Calculated properties

crystal & space group & system & functional & remark & ω$_{max}$(Γ) [cm⁻¹] \\
\hline
SnGe5Se5Te & P3m1 & at 1 GPa & r2SCAN meta-GGA & without LO-TO splitting & 206 \\